When the gas-phase ion-pair formation e⁻ + NH2I → NHI⁺ + H⁻ + e⁻ is calculated with B2GP-PLYP-D3(BJ)//ωB97X-D3(BJ) (remark: not checked against measurements; a ground state's spin is unsure), the thermodynamic energy threshold E_thr at 0 K is 12.98 eV. We ran r2SCAN-D4//ωB97X-D3(BJ) on the gas-phase dissociative electron attachment e⁻ + InCl2(NEt2) → InCl2⁻ + NEt2 (remark: not checked against measurements) and found that its thermodynamic energy threshold E_thr at 0 K is -1.10 eV. When the NbOF⁺ + F + 2e⁻ channel in electron ionization of gaseous NbOF2 is calculated with B2GP-PLYP-D3(BJ)//ωB97X-D3(BJ) (remark: not checked against measurements), the thermodynamic energy threshold E_thr at 0 K is 14.31 eV. When dissociative attachment of a free electron to an isolated FeS molecule to form Fe⁻ and S is calculated with CCSD(T)//ωB97X-D3(BJ) (remark: not checked against measurements), the thermodynamic energy threshold E_thr at 0 K is 3.13 eV. When the gas-phase dissociative electron attachment e⁻ + GaH2(SiMe3) → GaH2 + SiMe3⁻ is calculated with CCSD(T)//ωB97X-D3(BJ) (remark: not checked against measurements), the thermodynamic energy threshold E_thr at 0 K is 2.06 eV. We ran r2SCAN-D4//ωB97X-D3(BJ) on the gas-phase DEA channel In(PH3) + e⁻ → In⁻ + PH3 (remark: not checked against measurements; an atom's spin-orbit lowering may be too small) and found that its thermodynamic energy threshold E_thr at 0 K is -0.25 eV. We ran B2GP-PLYP-D3(BJ)//ωB97X-D3(BJ) on the I-loss channel forming Co(CO)3⁻ in DEA to gaseous CoI(CO)3 (remark: not checked against measurements; the double hybrid and the other functionals disagree; a ground state's spin is unsure) and found that its thermodynamic energy threshold E_thr at 0 K is -2.29 eV. When the gas-phase dissociative electron attachment e⁻ + GeMe2(OMe)2 → GeMe(OMe)2 + CH3⁻ is calculated with B2GP-PLYP-D3(BJ)//ωB97X-D3(BJ) (remark: not checked against measurements), the thermodynamic energy threshold E_thr at 0 K is 3.46 eV. We ran r2SCAN-D4//ωB97X-D3(BJ) on the gas-phase dissociative ionization e⁻ + Ni(allyl) → Ni⁺ + allyl + 2 e⁻ (remark: not checked against measurements) and found that its thermodynamic energy threshold E_thr at 0 K is 10.34 eV. We ran PBE0-D3(BJ)//ωB97X-D3(BJ) on the H-loss channel forming SiFI2⁻ in DEA to gaseous SiHFI2 (remark: not checked against measurements) and found that its thermodynamic energy threshold E_thr at 0 K is 0.52 eV. We ran ωB97M-V//ωB97X-D3(BJ) on the electron-induced dipolar dissociation of gaseous InF(OH)2 into InF(OH)⁺ and OH⁻ (remark: not checked against measurements) and found that its thermodynamic energy threshold E_thr at 0 K is 10.08 eV. We ran CCSD(T)//ωB97X-D3(BJ) on the gas-phase electron-impact dissociative ionization SiH(SiH3)2 + e⁻ → H⁺ + Si(SiH3)2 + 2e⁻ (remark: not checked against measurements) and found that its thermodynamic energy threshold E_thr at 0 K is 16.67 eV. When the gas-phase dissociative ionization e⁻ + EtCpH → C5H5 (SMILES [C]1=CC=CC1) + C2H5⁺ + 2 e⁻ (parent molecule: 1-ethylcyclopentadiene) is calculated with CCSD(T)//ωB97X-D3(BJ), the thermodynamic energy threshold E_thr at 0 K is 12.62 eV. When the gas-phase dissociative electron attachment e⁻ + Rh(allyl)(CO)2 → Rh(allyl)(CO)⁻ + CO is calculated with ωB97M-V//ωB97X-D3(BJ) (remark: not checked against measurements), the thermodynamic energy threshold E_thr at 0 K is 1.00 eV. When the gas-phase ion-pair formation e⁻ + BMe2Cl → BMeCl⁺ + CH3⁻ + e⁻ is calculated with B2GP-PLYP-D3(BJ)//ωB97X-D3(BJ) (remark: not checked against measurements), the thermodynamic energy threshold E_thr at 0 K is 11.07 eV. When the gas-phase dissociative electron attachment e⁻ + GeMe3(tBu) → GeMe2(tBu) + CH3⁻ is calculated with PBE0-D3(BJ)//ωB97X-D3(BJ) (remark: not checked against measurements), the thermodynamic energy threshold E_thr at 0 K is 3.40 eV.